compound & symmetry & system & functional & calculated band gap [eV] \\
\hline
rhombohedral Ti$_{2}$Pt$_{2}$GeSi & R3m & under uniaxial strain of -2.25% in the [0001] direction, other dimensions fixed & DD-RSH-CAM & 1.36 \\